DFT results

crystal & method & remark & result \\
\hline
amorphous Al42Si40Hf18 oxide & r2SCAN+rVV10 & a learned potential made the glass & mass density 3.954 g/cc; modulus of elasticity in tension 107.518 GPa; average cation coordination number 4.572; avg. bond length 1.816 angstrom; energy of formation ΔE$_f$ -3.177 eV per atom \\
amorphous Si43Al34B23 oxide & r2SCAN+rVV10 & a learned potential made the glass & mass density 2.402 g/cc; modulus of elasticity in tension 73.290 GPa; average cation coordination number 3.866; avg. bond length 1.632 angstrom; energy of formation ΔE$_f$ -2.921 eV per atom \\
amorphous ZnO/Ga$_2$O$_3$-doped SnO$_2$ (18.7 mol% ZnO and 3.6 mol% Ga$_2$O$_3$) & r2SCAN+rVV10 & a learned potential made the glass & mass density 6.385 g/cc; modulus of elasticity in tension 123.350 GPa; average cation coordination number 5.570; avg. bond length 2.053 angstrom; energy of formation ΔE$_f$ -1.725 eV per atom \\
a-Sb$_{0.08}$Te$_{0.74}$Se$_{0.18}$ & r2SCAN+rVV10 & a learned potential made the glass & mass density 5.648 g/cc; modulus of elasticity in tension 19.647 GPa; average atomic coordination 2.323; avg. bond length 2.785 angstrom; energy of formation ΔE$_f$ 0.076 eV per atom \\